First-principles data

* amorphous indium gallium oxide with an atomic In:Ga ratio of 2:1, Ga atom (neighbours O at 1.89, 1.95, 1.97 and 1.98 Å; H at 1.65 Å; nearest metal Ga at 3.10 Å; 1.65 Å from the defect) at an O vacancy holding one H (charge +1; as H on metal; the missing O was bonded to 1 In and 2 Ga; nearest metals In at 1.6 Å, Ga at 1.9 Å, Ga at 3.2 Å, In at 3.2 Å and Ga at 3.3 Å): DFT (r2SCAN) (remark: not checked against measurements; a learned potential made the glass; includes a lasting rearrangement of the glass; without the cell's charged background, about 0.2 eV higher per unit of positive charge; with the core hole its sign may differ) initial-state contribution to the Ga 1s binding energy shift from the average over Ga atoms in the defect-free film -0.12 eV, Ga 1s binding energy shift in the initial-state approximation, relative to the same atom without the defect -0.17 eV